First-principles data

Task: estimate the HSE06@PBE result for tetragonal zirconia (100) (space group #137) (film thickness 7.2 Å).
Answer: calculated band gap 5.37 eV
In experiments on bulk ZrO2 (tetragonal, P42/nmc), the band gap is 5.8 eV.

Task: estimate the LDA result for a two-dimensional structure of hexagonal boron arsenide (space group #194) (2-layer).
Answer: electron affinity 4.96 eV

Task: estimate the PBE result for L10 PtPd (space group #123) (at a (001) biaxial strain of -0.75%) (remark: doubtful).
Answer: density of states within about 0.4 eV of the Fermi level 1.558 states/eV per atom

Q: What does PBE+D3(BJ) give for a two-dimensional structure of monoclinic ordered WS0.5Se1.5 (space group #10) (1L) (remark: doubtful)?
A: The ionization energy is 5.04 eV.

Task: estimate the PBEsol result for a two-dimensional structure of In5GaSe3Te2S (remark: doubtful).
Answer: ionization energy 5.67 eV

Task: estimate the rev-vdW-DF2 result for a two-dimensional structure of monoclinic BiIn2SbTe6 (space group #8) (1L) (remark: doubtful: it includes the strain energy of another functional's geometry).
Answer: formation energy -0.13 eV/atom

Q: What does PBEsol give for monoclinic PtPdSi (010) (space group #12) (film thickness 3.9 Å)?
A: The work function is 5.20 eV.

Task: estimate the PBE result for neutral interstitial H in orthorhombic lanthanum tantalate (space group #36) (relative to the pure elements, supercell of 24 atoms) (remark: doubtful: it includes the strain energy of another functional's geometry).
Answer: formation energy 1.39 eV